C15H11Cl2N3O2S (space group P-1) by r2SCAN+rVV10 shifted to the HSE06 gap → n(589 nm) at 25° from the b axis 1.66, RI at 589 nm (15° from the c axis) 1.92, index of refraction at 589 nm along a principal axis tilted 25° from a 2.05
Cl1 H1 Rb1 (space group P2_1/c) by r2SCAN+rVV10 shifted to the HSE06 gap → RI at 589 nm (41° from the c axis) 1.48, RI at 589 nm (along b) 1.48, index of refraction at 589 nm along a principal axis tilted 39° from a 1.50
Ca1 Cl2 O2 (space group C2/m) by r2SCAN+rVV10 shifted to the HSE06 gap → RI at 589 nm (22° from the c axis) 1.51, RI at 589 nm (along b) 1.54, index of refraction at 589 nm along a principal axis tilted 14° from a 1.63; vs expt.: Ca1 Cl2 O2 (phase not stated): refractive index = 1.545 (at 589 nm, in the basal plane)
Nb6SI9 (space group P-1) by r2SCAN+rVV10 shifted to the HSE06 gap → RI at 589 nm (60° from the c axis) 2.41, RI at 589 nm (30° from the c axis) 2.61, index of refraction at 589 nm along a principal axis tilted 26° from a 2.86
Fe2H2Br7 (space group P1) by r2SCAN+U+rVV10 shifted to the HSE06 gap → n(589 nm) at 32° from the b axis 1.95, RI at 589 nm (38° from the c axis) 2.01, index of refraction at 589 nm along a principal axis tilted 31° from a 2.25
LiCdScCl6 (space group P-31c) by r2SCAN shifted to the HSE06 gap → refractive index at 589 nm (E ⊥ c) 1.86, nc(589 nm) 1.83
Bi1 P2 S7 Tl1 (space group P2_1/c) by r2SCAN shifted to the HSE06 gap + SOC → index of refraction at 589 nm along a principal axis tilted 4° from a 2.83, RI at 589 nm (along b) 2.86, principal refractive index at 589 nm (axis nearly normal to the ab plane) 2.99
Cl6 K1 Re1 Tl1 (space group P-31c) by r2SCAN+rVV10 shifted to the HSE06 gap → refractive index at 589 nm (E ⊥ c) 1.96, nc(589 nm) 1.95
CsYAs2S7 (space group C2) by r2SCAN+rVV10 shifted to the HSE06 gap → refractive index n for 589 nm light polarised normal to (001) 2.31, RI at 589 nm (along b) 2.33, refractive index na at 589 nm 2.39
As1 Cr2 H1 K2 O10 (space group P3_221) by r2SCAN shifted to the HSE06 gap → refractive index at 589 nm (E ⊥ c) 1.84, nc(589 nm) 1.91
Ca1 Cd1 H1 P1 (space group P6_3mc) by r2SCAN shifted to the HSE06 gap → refractive index at 589 nm (E ⊥ c) 3.11, nc(589 nm) 2.86
C2 Eu1 K2 O6 (space group R-3m) by r2SCAN shifted to the HSE06 gap → refractive index at 589 nm (E ⊥ c) 1.71, nc(589 nm) 1.55
Sr2YMnO5 (space group Cmc21) by r2SCAN+U shifted to the HSE06 gap → refractive index na at 589 nm 1.97, RI at 589 nm (along b) 2.07, nc(589 nm) 1.97
O11 Sn4 Sr4 (space group Pm) by r2SCAN shifted to the HSE06 gap → RI at 589 nm (32° from the c axis) 2.26, index of refraction at 589 nm along a principal axis tilted 32° from a 2.27, RI at 589 nm (along b) 2.80
At1 Cl3 Mn2 (space group P-3m1) by r2SCAN+U+rVV10 shifted to the HSE06 gap → refractive index at 589 nm (E ⊥ c) 2.01, nc(589 nm) 2.00
Cl6 Cu1 Pb1 Rb1 (space group C2) by r2SCAN+rVV10 shifted to the HSE06 gap → RI at 589 nm (38° from the c axis) 1.98, index of refraction at 589 nm along a principal axis tilted 47° from a 2.21, RI at 589 nm (along b) 2.47
FrK2Cu3P2 (space group R-3m) by r2SCAN+rVV10 shifted to the HSE06 gap → refractive index at 589 nm (E ⊥ c) 3.38, nc(589 nm) 2.84
RbBe2PuCl8 (space group R-3) by r2SCAN+rVV10 shifted to the HSE06 gap → refractive index at 589 nm (E ⊥ c) 1.70, nc(589 nm) 1.71
B1 La6 N3 O6 (space group Cmcm) by r2SCAN shifted to the HSE06 gap → refractive index na at 589 nm 2.26, RI at 589 nm (along b) 2.31, nc(589 nm) 2.29
LaGaOS2 (space group Pbcm) by r2SCAN shifted to the HSE06 gap → refractive index na at 589 nm 2.64, RI at 589 nm (along b) 2.50, nc(589 nm) 2.49
Fe1 O8 W2 Y1 (space group P-1) by r2SCAN+U shifted to the HSE06 gap → n(589 nm) at 8° from the b axis 2.36, index of refraction at 589 nm along a principal axis tilted 31° from a 2.43, RI at 589 nm (37° from the c axis) 2.57
Bi3 O7 V1 (space group P-1) by r2SCAN shifted to the HSE06 gap → n(589 nm) at 40° from the b axis 2.28, index of refraction at 589 nm along a principal axis tilted 43° from a 2.33, RI at 589 nm (18° from the c axis) 2.35
O9 Sc2 Te3 (space group P6_3/m) by r2SCAN shifted to the HSE06 gap → refractive index at 589 nm (E ⊥ c) 1.91, nc(589 nm) 1.97
Br3 Cd1 Hg1 (space group C2/m) by r2SCAN+rVV10 shifted to the HSE06 gap → RI at 589 nm (24° from the c axis) 2.10, RI at 589 nm (along b) 2.14, index of refraction at 589 nm along a principal axis tilted 17° from a 2.57
Cr1 F6 K1 Zn1 (space group P-31c) by r2SCAN+U shifted to the HSE06 gap → refractive index at 589 nm (E ⊥ c) 1.45, nc(589 nm) 1.43
Na1 Pt2 Se3 (space group P6_3mc) by r2SCAN shifted to the HSE06 gap → refractive index at 589 nm (E ⊥ c) 4.28, nc(589 nm) 2.63
Ag2 Cl6 Rb1 Y1 (space group R3) by r2SCAN+rVV10 shifted to the HSE06 gap → refractive index at 589 nm (E ⊥ c) 1.82, nc(589 nm) 1.83
K2 Pa1 S3 (space group C2/m) by r2SCAN+rVV10 shifted to the HSE06 gap → refractive index n for 589 nm light polarised normal to (001) 2.07, RI at 589 nm (along b) 2.16, refractive index na at 589 nm 2.16
C2H6N6O2 (space group Cc) by r2SCAN+rVV10 shifted to the HSE06 gap → index of refraction at 589 nm along a principal axis tilted 31° from a 1.48, RI at 589 nm (along b) 1.94, RI at 589 nm (34° from the c axis) 2.05
Br2 Cl4 Rb2 Re1 (space group I4/mmm) by r2SCAN+rVV10 shifted to the HSE06 gap → refractive index at 589 nm (E ⊥ c) 1.93, nc(589 nm) 2.03
Ba4 Cu2 O9 Sm2 (space group P-4n2) by r2SCAN shifted to the HSE06 gap → refractive index at 589 nm (E ⊥ c) 1.99, nc(589 nm) 2.35
Cl8 Li2 Pb1 Tc1 (space group P-1) by r2SCAN+rVV10 shifted to the HSE06 gap → n(589 nm) at 31° from the b axis 2.01, index of refraction at 589 nm along a principal axis tilted 26° from a 2.15, RI at 589 nm (9° from the c axis) 2.30